Computed values

crystal	symmetry	functional	G-modulus [GPa]	Young's modulus E [GPa]
BiMg30O32	P4/mmm	DFT (r2SCAN)	119	285
Al₂Ca₂SrGe₂	Immm	DFT (r2SCAN)	38	91
rhombohedral perovskite NbKO₃	-	DFT (r2SCAN)	44	118
CuSbTe2	C2/m	r2SCAN+rVV10	21	51
Mg4CdSb10	I41	r2SCAN+rVV10	15	39
CdPo	F4̄3m	DFT (r2SCAN)	11	31
Na₂SbAsSeS₃	P1	r2SCAN+rVV10	12	30
9R-BaSiO₃	-	DFT (r2SCAN)	95	236
BiSrNa	P6̄2m	DFT (r2SCAN)	22	52
Sn₅SeS₄	Cmc2₁	DFT (r2SCAN)	16	38
NiCoZr₄	I422	DFT (r2SCAN)	24	68
Nb3Mo3AlSi	R3	DFT (r2SCAN)	112	286
TaDyN₂	P6₃/mmc	DFT (r2SCAN)	177	435
Ru₂ThB₂	Fddd	DFT (r2SCAN)	59	161
GaCuMgLi	F4̄3m	DFT (r2SCAN)	18	48
IrBaF₆	R3̄	DFT (r2SCAN)	25	63
HfYONTe	P3̄m1	DFT (r2SCAN)	71	178
NaNb2CS2	P63/mmc	DFT-PBEsol	60	153
TaGeAs	Pnma	DFT (r2SCAN)	103	252
SrSeO3	P21/m	r2SCAN+rVV10	33	85
Rb6Ni5O9(O2)	P-1	r2SCAN+U	9	24
NbTiC₂	P4/mmm	DFT-PBEsol	215	520
SnTiO₄	Cmm2	DFT (r2SCAN)	101	259
GeAsSe	Pnna	r2SCAN+D4	16	40